Calculated properties

Q: What does PET-OMat-S (machine-learned potential) give for VN (space group P6$_{3}$/mmc)?
A: The total energy with respect to the WC structure type is 133.4 meV atom⁻¹.

Task: estimate the PET-OMat-S (machine-learned potential) result for GaAlInScN$_{4}$ (space group Imma) ((010) biaxial strain, ε = -0.8%).
Answer: E(ε) − E(0) 1.881 meV atom⁻¹ and mean in-plane stress σ$_{∥}$ (positive = tensile) -3.535 GPa